DFT results

At the r2SCAN meta-GGA level, NiCrCaP2 (No. 119) (remark: metallic, and in good metals electrons carry most of the heat) shows a B/G of 2.06, a speed of longitudinal sound waves of 5.39 km s⁻¹, a speed of sound (transverse waves) of 2.93 km s⁻¹, a vm of 3.26 km s⁻¹, a Debye temperature of 383 K and a glass limit of κ_lat of 0.97 W/m·K.